When the Ni3Cu2Al5 (110) surface (space group P4/mmm, #123) (8.3 Å film) is calculated with PBE, the mean NN distance is 2.483 Å, the vertical distance between the film's topmost and bottommost nuclei is 6.376 Å and the minimum distance between any two atoms is 2.411 Å.
When a (100)-oriented film of LaZnSbO (about 8 Å thick (on the ordered crystal's own axes), with As for the outermost Sb) is calculated with PBEsol, the mean NN distance is 2.390 Å, the separation of the outermost nuclei along the surface normal is 6.027 Å and the nearest-neighbour distance from a substitution site to the rest of the slab is 2.433 Å.
We ran PBEsol on the GaAlO3 (0001) surface (space group R-3, #148) (8.8 Å film) and found that its mean NN distance is 1.855 Å, its vertical distance between the film's topmost and bottommost nuclei is 6.870 Å and its minimum distance between any two atoms is 1.775 Å.
We ran PBE on the (100) surface of Co2Al5 (space group C2/m) (4.2 Å film) and found that its mean NN distance is 2.576 Å, its vertical distance between the film's topmost and bottommost nuclei is 3.756 Å and its minimum distance between any two atoms is 2.553 Å.